DFT results

* TlAt (Fm$\bar{3}$m, #225): LAK direction-averaged hole mass m$_{h}$ (harmonic mean) 0.420 m_e
* TiAg5 (Cmmm): DFT (LDA) (remark: doubtful: it includes the strain energy of another functional's geometry) E$_{form}$ 0.12 eV atom⁻¹